At the LDA level, CoPt2Ni (P3m1) shows a DOS within ~0.2 eV of E_F of 1.184 states/eV per atom, a mean Fermi speed of 3.156 10⁵ m/s, a spin polarization near E_F of -64.07 % and a highest spin moment of any atom of 1.879 Bohr magnetons.

At the LDA level, GaVC₂ (P3m1) (+3.6% biaxial strain in (0001), no Poisson relaxation) shows a DOS within ~0.2 eV of E_F of 0.313 states/eV per atom.

According to PW91, YInN₂ (P4/mmm) ([110] axis strained uniaxially by +1%) (remark: doubtful) has a DOS within ~0.2 eV of E_F of 0.034 states/eV per atom.

According to WC, a 2D form of TaRe₂S₅Se has a DOS within ~0.2 eV of E_F of 0.397 states/eV per atom.

According to PBE, SnAg2Ga (Fm-3m) (at 12 GPa) has a DOS within ~0.2 eV of E_F of 0.399 states/eV per atom and a mean Fermi speed of 12.02 10⁵ m/s.

According to LDA, Mn₃Al (Fm-3m) (remark: not the ground state) has a DOS within ~0.2 eV of E_F of 1.336 states/eV per atom, a mean Fermi speed of 1.848 10⁵ m/s and a highest spin moment of any atom of 0.908 Bohr magnetons.

At the LDA level, Mg₃V₂As₃ (R32) shows a DOS within ~0.2 eV of E_F of 0.477 states/eV per atom, a spin polarization near E_F of -1.15 % and a highest spin moment of any atom of 2.422 Bohr magnetons.

According to PBEsol, Ti2CdSi (Pmmm) has a DOS within ~0.2 eV of E_F of 0.914 states/eV per atom and a mean Fermi speed of 2.409 10⁵ m/s.